DFT results

compound & symmetry & system & method & D(E) averaged from about 0.4 eV below to about 0.4 eV above E$_F$ [states/eV per atom] \\
\hline
Sc$_2$Hf$_2$Ir$_3$ & R$\bar{3}$m, rhombohedral & silver incorporated on the iridium sublattice (Ag$_\text{Ir}$) (11-fold site), 1-in-21 replacement & optB88-vdW & 0.452 \\